Computed values

Formula & System & Method & Remark & Result \\
\hline
SiO₂ on InGaZnO₄ (both amorphous) & O vacancy with added F (charge +1; 2.1 Å into the amorphous SiO2 from the interface; nearest its centre are F at 0.0 Å, Si at 1.6 Å and O at 2.6 Å) in a stack & PBEsol on HSE06 geometries & atoms' shifts narrowly missed their lab check; one small model of the interface; includes a wider rearrangement of the stack; atoms move off their sites & change in initial-state O 1s binding energy caused by the defect at one atom 3.2 Å from its centre 0.40 eV; defect-induced Si 2p BE shift without final-state effects (one atom 3.3 Å from the defect center, lower signed value of the 2 site types there) 0.17 eV; defect-induced initial-state Si 2p binding-energy shift for one atom 3.3 Å from the defect center (higher-valued of 2 site types at that distance) 0.54 eV; defect-induced O 1s BE shift without final-state effects (one atom 3.4 Å from the defect center, lower signed value of the 2 site types there) 0.14 eV; defect-induced initial-state O 1s binding-energy shift for one atom 3.4 Å from the defect center (higher-valued of 2 site types at that distance) 0.34 eV; change in initial-state O 1s binding energy caused by the defect at one atom 3.6 Å from its centre 0.22 eV \\
amorphous ZrO2 on amorphous Al2O3 & interstitial H (charge +1; 2.2 Å into the amorphous Al2O3 from the interface; nearest its centre are H at 0.0 Å, O at 1.0 Å and O at 1.6 Å) in a stack & PBEsol on HSE06 geometries & atoms' shifts narrowly missed their lab check; one small model of the interface; includes a wider rearrangement of the stack & change in initial-state O 1s binding energy caused by the defect at one atom 1.0 Å from its centre 1.43 eV; change in initial-state O 1s binding energy caused by the defect at one atom 1.6 Å from its centre 0.34 eV; change in initial-state Al 2p binding energy caused by the defect at one atom 2.3 Å from its centre 0.53 eV; change in initial-state Al 2p binding energy caused by the defect at one atom 2.4 Å from its centre 0.32 eV; change in initial-state O 1s binding energy caused by the defect at one atom 2.7 Å from its centre 0.43 eV; change in initial-state Al 2p binding energy caused by the defect at one atom 2.8 Å from its centre 0.19 eV \\
SiO₂/4H-SiC (polar faces, model 3) & C dangling bond (backed by three Si, a C adatom on the hollow site) (charge 0; spin moment 1 μB; 0.4 Å into the amorphous SiO2 from the interface at the Si face (0001) of 4H-SiC; nearest its centre are C at 0.0 Å, Si at 2.0 Å and Si at 2.0 Å) in a stack & PBEsol on HSE06 geometries & atoms' shifts narrowly missed their lab check; one small model of the interface & change in initial-state O 1s binding energy caused by the defect at one atom 3.6 Å from its centre -0.08 eV; defect-induced initial-state Si 2p binding-energy shift averaged over 3 atoms 3.7 Å from the defect center 0.00 eV; defect-induced initial-state C 1s binding-energy shift averaged over 2 atoms 3.8 Å from the defect center 0.01 eV \\
monoclinic HfO2(001) on amorphous SiO2 & interstitial H (charge -1; 4.5 Å into the monoclinic HfO2 from the interface; nearest its centre are H at 0.0 Å, Hf at 2.0 Å and Hf at 2.1 Å) in a stack & PBEsol on HSE06 geometries & atoms' shifts narrowly missed their lab check; one small model of the interface & change in initial-state O 1s binding energy caused by the defect at one atom 3.6 Å from its centre -0.16 eV; change in initial-state O 1s binding energy caused by the defect at one atom 3.7 Å from its centre -0.30 eV \\
orthorhombic Hf0.5Zr0.5O2 between TiN(111) electrodes with 5.6 more O per nm² & interstitial B (1.6 Å into the orthorhombic Hf0.5Zr0.5O2 from the electrode's outer plane that the polarization points towards; nearest its centre are B at 0.0 Å, O at 1.5 Å and Ti at 2.2 Å) in a stack & PBEsol on r2SCAN geometries & atoms' shifts narrowly missed their lab check; one small model of the interface; the oxide has a head-to-head domain wall; includes a wider rearrangement of the stack; atoms move off their sites & change in initial-state O 1s binding energy caused by the defect at one atom 2.8 Å from its centre 0.19 eV; change in initial-state Hf 4f binding energy caused by the defect at one atom 2.8 Å from its centre 0.17 eV; change in initial-state O 1s binding energy caused by the defect at one atom 3.0 Å from its centre 0.01 eV; defect-induced O 1s BE shift without final-state effects (one atom 3.1 Å from the defect center, lower signed value of the 2 site types there) -0.26 eV; defect-induced initial-state O 1s binding-energy shift for one atom 3.1 Å from the defect center (higher-valued of 2 site types at that distance) 0.11 eV; change in initial-state N 1s binding energy caused by the defect at one atom 3.1 Å from its centre -0.08 eV \\
model structure 2 for the SiO₂-on-Si(001) system & Si dangling bond (backed by three Si, a centre of the Pb family) (charge -1; 0.9 Å into the Si from the interface; nearest its centre are Si at 0.0 Å, Si at 2.3 Å and Si at 2.4 Å) in a stack & PBEsol on HSE06 geometries & atoms' shifts narrowly missed their lab check; one small model of the interface & defect-induced initial-state O 1s binding-energy shift for one atom 3.4 Å from the defect center (higher-valued of 2 site types at that distance) -0.37 eV; change in initial-state O 1s binding energy caused by the defect at one atom 3.8 Å from its centre -0.33 eV; defect-induced initial-state Si 2p binding-energy shift averaged over 5 atoms 3.9 Å from the defect center -0.35 eV; defect-induced initial-state Si 2p binding-energy shift averaged over 2 atoms 4.0 Å from the defect center -0.43 eV; change in initial-state Si 2p binding energy caused by the defect at one atom 4.1 Å from its centre -0.41 eV \\
Si₂N₂O/Si(001) interface & N dangling bond (backed by two Si) (charge -1; 4.5 Å into the amorphous Si2N2O from the interface; nearest its centre are N at 0.0 Å, Si at 1.6 Å and Si at 1.6 Å) in a stack & PBEsol on HSE06 geometries & atoms' shifts narrowly missed their lab check; one small model of the interface & change in initial-state O 1s binding energy caused by the defect at one atom 3.0 Å from its centre -0.54 eV; change in initial-state Si 2p binding energy caused by the defect at one atom 3.2 Å from its centre -0.57 eV; change in initial-state Si 2p binding energy caused by the defect at one atom 3.4 Å from its centre -0.55 eV \\
(010)-oriented monoclinic ZrO₂ between two (001)-oriented TiN electrodes with O added at an areal density of 5.5 nm⁻² & H on O's site (2.0 Å into the monoclinic ZrO2(010) from the electrode's outer plane; nearest its centre are H at 0.0 Å, O at 1.0 Å and O at 1.4 Å) in a stack & PBEsol on r2SCAN geometries & atoms' shifts narrowly missed their lab check; one small model of the interface; includes a wider rearrangement of the stack; atoms move off their sites & change in initial-state O 1s binding energy caused by the defect at one atom 1.0 Å from its centre 0.37 eV; change in initial-state O 1s binding energy caused by the defect at one atom 1.4 Å from its centre -0.32 eV; change in initial-state Ti 2p binding energy caused by the defect at one atom 2.4 Å from its centre -0.59 eV; change in initial-state Zr 3d binding energy caused by the defect at one atom 2.5 Å from its centre 0.05 eV; change in initial-state N 1s binding energy caused by the defect at one atom 2.6 Å from its centre 0.03 eV; change in initial-state O 1s binding energy caused by the defect at one atom 2.6 Å from its centre 0.12 eV \\
orthorhombic Hf₀.₅Zr₀.₅O₂(100)/amorphous SiO₂ stack & O vacancy (charge 0; 4.6 Å into the amorphous SiO2 from the interface; nearest its centre are Si at 1.2 Å, Si at 1.3 Å and O at 2.2 Å) in a stack & PBEsol on HSE06 geometries & atoms' shifts narrowly missed their lab check; one small model of the interface; the alloy is an ordered stand-in & defect-induced initial-state O 1s binding-energy shift for one atom 2.5 Å from the defect center (higher-valued of 2 site types at that distance) 0.15 eV; change in initial-state Si 2p binding energy caused by the defect at one atom 3.4 Å from its centre 0.00 eV; change in initial-state O 1s binding energy caused by the defect at one atom 3.5 Å from its centre 0.03 eV; change in initial-state Si 2p binding energy caused by the defect at one atom 3.6 Å from its centre 0.06 eV; defect-induced initial-state O 1s binding-energy shift averaged over 2 atoms 3.8 Å from the defect center -0.02 eV; defect-induced Si 2p BE shift without final-state effects (one atom 3.9 Å from the defect center, lower signed value of the 2 site types there) 0.11 eV \\
SiO₂ on Si₀.₇₅Ge₀.₂₅(001) biaxially strained to the Si lattice constant & interstitial H (charge +1; 4.5 Å into the amorphous SiO2 from the interface; nearest its centre are H at 0.0 Å, O at 1.0 Å and Si at 2.3 Å) in a stack & PBEsol on HSE06 geometries & atoms' shifts narrowly missed their lab check; one small model of the interface; the alloy is an ordered stand-in & defect-induced O 1s BE shift without final-state effects (one atom 3.1 Å from the defect center, lower signed value of the 2 site types there) 0.55 eV; defect-induced initial-state O 1s binding-energy shift for one atom 3.1 Å from the defect center (higher-valued of 2 site types at that distance) 1.19 eV; defect-induced O 1s BE shift without final-state effects (one atom 3.3 Å from the defect center, lower signed value of the 2 site types there) 0.64 eV; initial-state contribution to the defect-induced O 1s binding-energy shift ΔEB, averaged over 2 atoms 3.3 Å from the defect center (algebraically higher of 2 distinct shifts at that distance) 1.26 eV; change in initial-state Si 2p binding energy caused by the defect at one atom 3.3 Å from its centre 0.61 eV; change in initial-state Si 2p binding energy caused by the defect at one atom 3.4 Å from its centre 0.82 eV \\
HfO₂ on In₂O₃ (both amorphous) & O vacancy with added 2 H (charge +4; 0.3 Å into the amorphous In2O3 from the interface; nearest its centre are O at 1.7 Å, Hf at 1.9 Å and O at 2.0 Å) in a stack & PBEsol on HSE06 geometries & atoms' shifts narrowly missed their lab check; one small model of the interface; includes a wider rearrangement of the stack; atoms move off their sites; the passivant doesn't stay bonded at the defect & change in initial-state O 1s binding energy caused by the defect at one atom 1.7 Å from its centre 0.68 eV; change in initial-state Hf 4f binding energy caused by the defect at one atom 1.9 Å from its centre 0.41 eV; change in initial-state O 1s binding energy caused by the defect at one atom 2.0 Å from its centre 0.85 eV; change in initial-state In 3d binding energy caused by the defect at one atom 2.5 Å from its centre 0.52 eV; change in initial-state O 1s binding energy caused by the defect at one atom 2.5 Å from its centre 0.49 eV; change in initial-state O 1s binding energy caused by the defect at one atom 2.6 Å from its centre 1.57 eV \\
Al₂O₃ on InGaZnO₄ (both amorphous) & O vacancy with added F (charge +1; 2.3 Å into the amorphous InGaZnO4 from the interface; nearest its centre are F at 0.0 Å, Ga at 1.9 Å and Zn at 2.1 Å) in a stack & PBEsol on HSE06 geometries & atoms' shifts narrowly missed their lab check; one small model of the interface & defect-induced O 1s BE shift without final-state effects (one atom 2.9 Å from the defect center, lower signed value of the 2 site types there) 0.16 eV; defect-induced initial-state O 1s binding-energy shift for one atom 2.9 Å from the defect center (higher-valued of 2 site types at that distance) 0.25 eV; change in initial-state Ga 2p binding energy caused by the defect at one atom 2.9 Å from its centre 0.20 eV; change in initial-state Zn 2p binding energy caused by the defect at one atom 3.0 Å from its centre 0.15 eV; change in initial-state O 1s binding energy caused by the defect at one atom 3.2 Å from its centre 0.28 eV; defect-induced initial-state O 1s binding-energy shift averaged over 2 atoms 3.3 Å from the defect center 0.28 eV \\